First-principles data

Formula & Space group & Case & Functional & Remark & Result & observed \\
\hline
hexagonal AsS$_{2}$ & P6$_{3}$/mmc & - & DFT-LDA & doubtful: it includes the strain energy of another functional's geometry & formation energy per atom 0.14 eV/atom & - \\
orthorhombic Mn$_{3}$Pt$_{2}$PdNi$_{2}$ & Pmmm & - & GGA-PBEsol & - & net magnetization 1.58 μB per atom & - \\
1T-VS$_{2}$ & - & at 4.5 GPa & SCAN+rVV10 & - & atomic volume 15.8 A^3/atom & - \\
monoclinic Co$_{7}$Ni$_{3}$ & C2/m & - & HSE & doubtful: it includes the strain energy of another functional's geometry & formation energy per atom -0.06 eV/atom & - \\
rhombohedral BiFeO3 & R3c & +1% biaxial strain in the (11-20) plane & HISS & - & net magnetization 0.00 μB per atom & BiFeO3 (perovskite): saturation moment per atom 0.01 μB (in a saturating field, 5 K, weak ferromagnetism of canted antiferromagnet, epitaxial film, SQUID magnetometry) \\
tetragonal WNi$_{5}$Al$_{4}$ & P4/mmm & on the lattice of WIr5Al4 & HSEsol & - & density of states within about 0.2 eV of the Fermi energy 0.453 states/eV per atom & - \\
triclinic C$_{46}$H$_{54}$Si$_{2}$ & P$\bar{1}$ & - & rVV10 & - & calculated smallest valence-to-conduction band gap at the same k-point 1.255 eV & - \\
Co4PtNi & Pmm2 & - & HSE & - & formation energy per atom -0.22 eV/atom & - \\